* Ga6N2P2SbAs [P1]: MACE-MPA-0 (machine-learned potential) (remark: without LO-TO splitting) highest Γ-point phonon frequency 410 cm-1